Calculated properties

YRh3Si2 (space group Imma), (110) surface, ending in Si over Rh and, on the other side, ending in Rh over Y by r2SCAN => mean surface energy 2.19 J/m², mean tensile surface stress averaged over directions 1.3 N/m
alpha-quartz-type GaAsO4, As self-interstitial by DD-RSH-CAM (remark: further charges may be stable) => transition level above valence band (+3/+2) 4.90 eV, transition level below conduction band (+3/+2) 3.05 eV, transition level above valence band (+2/+1) 5.13 eV, transition level below conduction band (+2/+1) 2.82 eV, transition level above valence band (+1/0) 7.79 eV, transition level below conduction band (+1/0) 0.16 eV
cesium silver oxide (CsAgO) (space group #139), vacancy on the Cs sublattice, in the growth regime where the defect forms most readily by r2SCAN+rVV10 with HSE06 band edges (remark: further charges may be stable) => formation energy with Fermi level in mid gap 1.46 eV
neodymium copper germanide (Nd3Cu4Ge4) (space group #71), (001)-oriented surface, terminated by a half-occupied layer of Nd over 2 Cu and, on the other side, terminated by a half-occupied layer of Nd over NdGe2 by r2SCAN => mean surface energy 1.38 J/m², mean tensile surface stress averaged over directions 0.9 N/m
β-Si3N4 (space group #176), C–Ge complex (C_N–Ge_Si) by HSE06 => transition level above valence band (+1/0) 1.20 eV, transition level below conduction band (+1/0) 4.57 eV, transition level above valence band (0/-1) 2.05 eV, transition level below conduction band (0/-1) 3.72 eV
TlTmSe2 (space group R-3m), (0001) surface, ending in half a plane of Tl over Se, from the bulk band edges by HSE06 (remark: 4f levels left out) => ionization energy 3.7 eV
CuAu-ordered AlGaAs2 by r2SCAN with HSE06 band edges => p type limit above valence band -0.49 eV, n type limit below conduction band -0.28 eV
magnesium vanadium rhodium boride (Mg2VRh5B2) (space group #127), (100)-oriented surface, terminated by Mg over Rh by r2SCAN => work function 4.2 eV
Sr2RuIrO6 (space group R-3), (11-20) surface, ending in 2 O over O by r2SCAN => surface energy 1.2 J/m2
tantalum vanadium oxide (TaVO5) (space group #14), Cl on the O site, 4e (0.42, 0.24, 0.55) by HSE06 (remark: further charges may be stable) => transition level above valence band (+1/0) 2.78 eV, transition level below conduction band (+1/0) 0.82 eV
(001)-oriented SnBrCl surface (space group #62), terminated by Br over Sn, from the bulk band edges by HSE06 => electron affinity 3.7 eV
strontium magnesium antimonide (Sr2MgSb2) (space group #36), vacancy on the Mg sublattice, in the growth regime where the defect forms most readily by r2SCAN+rVV10 with HSE06 band edges => formation energy with Fermi level in mid gap 1.13 eV
Sr2CaWO6 (space group P21/c), neutral Ca vacancy, Ca-rich by r2SCAN => formation energy 9.4 eV
Sr6TiO8 (space group Fm-3m), interstitial Ti by r2SCAN with HSE06 band edges (remark: further charges may be stable) => emission width at 300 K (hole capture at charge +3) 0.66 eV
La2FeAlO6 (space group R-3), (11-20) surface, ending in O over O and O, from the bulk band edges by r2SCAN+U => ionization energy 6.2 eV
(110)-oriented cubic Sr2Si surface, terminated by Sr2Si over Sr2Si, from the bulk band edges by HSE06 => ionization energy 3.4 eV
2H-MoS2, Pd on the Mo site by r2SCAN+rVV10 with HSE06 band edges => emission width at 300 K (electron capture at charge 0) 0.19 eV
palladium mercury selenide (Pd5HgSe) (space group #123), (101)-oriented surface, terminated by a half-occupied layer of Pd over Pd and Pd by r2SCAN => outer atoms move out from slab middle (Pd) -0.32 Å
PbxMn1−xS (x = 0.25) (space group #225), random solid solution by r2SCAN+rVV10 => mean sizes of spin moments in atomic spheres (Mn) 4.29 μB
La3Ni13B2 (space group P6/mmm), dilute Ti solute by r2SCAN (remark: it replaces La; with a chemical potential of -1.03 eV for the replaced atom) => heat of solution from its element -0.54 eV
hafnium vanadium oxide (HfV2O7) (space group #205), interstitial H by r2SCAN with HSE06 band edges => zero phonon line (hole capture at charge 0) 3.34 eV, relaxation energy (hole capture at charge 0) 1.01 eV, mean phonon energy (hole capture at charge 0) 100 meV, lower bound on the Huang Rhys factor (hole capture at charge 0) 10.1, classical barrier to nonradiative capture (hole capture at charge 0) 1.34 eV, emission peak if radiative (hole capture at charge 0) 2.33 eV
Bi4SeS5 (space group #12), vacancy on the S sublattice, 4i site at (0.33, 0, 0.65) by r2SCAN+rVV10 with HSE06 band edges (remark: further charges may be stable) => transition level above valence band (+2/+1) 0.98 eV, transition level below conduction band (+2/+1) 0.00 eV, transition level above valence band (+1/0) 0.99 eV, transition level below conduction band (+1/0) 0.00 eV
(20-1)-oriented Ba2Sb2O2Se3 surface (space group #12), terminated by Se over Sb by r2SCAN+rVV10 => computed gap at face 1.17 eV
(001)-oriented FeB-type TiB surface, terminated by Ti over B by r2SCAN => outer atoms move out from slab middle (Ti) 0.04 Å